PBE+D3 run on corundum-type gallium oxide, (0001)-oriented surface, film thickness 6.8 Å finished: valence band maximum below the vacuum level = 7.05 eV
PBE run on Ge2Si4Ta3 in C222, #21 finished: enthalpy of formation = -0.38 eV/atom
PBEsol run on AlGaN2 in P3m1, #156, (11-20)-oriented surface, film thickness 4.7 Å finished: valence band maximum below the vacuum level = 5.52 eV
LDA run on InN4Sc3 in Pmmm, #47 finished: enthalpy of formation = -1.68 eV/atom